rhombohedral KRhSe2 [R3m]; PET-OMAD-S (machine-learned potential); V/N: 22.3 A^3/atom
TaAs [I41md]; GGA-PBEsol; V/N: 17.1 A^3/atom
Mg2SiS4 [Fd-3m]; r2SCAN+D3(BJ); V/N: 18.5 A^3/atom
cubic Y2GaAl [Fm-3m]; MS-B86bl; V/N: 23.4 A^3/atom
tetragonal Sc2InN3 [I4/mmm]; SCAN; V/N: 11.8 A^3/atom
orthorhombic Al3GaP2As2 [Amm2], uniaxial strain ε = -1.6% along [100]; r²SCAN; V/N: 21.4 A^3/atom
trigonal HfZrTiTe6 [P3m1]; rVV10; V/N: 30.2 A^3/atom
AuSn2Sb [R-3m], +3% biaxial strain in the (0001) plane; r²SCAN; V/N: 26.2 A^3/atom
Ti2Zr4B3C [C2]; WC; V/N: 15.0 A^3/atom
double perovskite Sr2AlTaO6 [Fm-3m], +1.2% uniaxial strain along [001]; r²SCAN; V/N: 11.9 A^3/atom
cubic Mg6TiO8 [Fm-3m]; PBEsol+U; V/N: 10.2 A^3/atom
orthorhombic Ge2AlTaO6 [Pmm2]; GGA-PBEsol; V/N: 11.7 A^3/atom
trigonal Ti2W3CN4 [P3m1]; r²SCAN; V/N: 10.0 A^3/atom
tetragonal K2ZnSiTe4 [I-42m]; ωB97X; V/N: 33.3 A^3/atom
tetragonal Ca8AgPd3 [P422]; HSE; V/N: 29.2 A^3/atom
rhombohedral niobium disulfide (NbS2) [R-3m], -1% equibiaxial strain in (0001); r2SCAN+D3(BJ); V/N: 19.5 A^3/atom